Within DFT (PBEsol), neutral V(Eu) in ZnEu [P4/mmm, no. 123] (simulation box of 32 atoms) is found to have a mean outward shift of the defect site's first shell of neighbours of -0.002 Å and a largest shift of a host atom of 0.071 Å.